With r²SCAN+rVV10, we obtain for a surface N atom (bonded to 2 Si, and to C and Mo of the adsorbate; 0.3 Å below the adsorbate-free surface's top heavy atom) beside reacted Mo(CO)6 (split into C5MoO5 (on N and Si) and CO (on N and Si)) on bare β-Si3N4(0001) (coverage 0.67 per nm²) (remark: the surface is metastable, as it has a lower form; other products may be lower) a distance from N to its nearest bonded Si neighbour of 1.80 angstrom, a longest N-Si bond distance of 1.82 angstrom, a r(N_surf–C_ads) of 1.44 angstrom and a r(N_surf–Mo_ads) of 2.33 angstrom.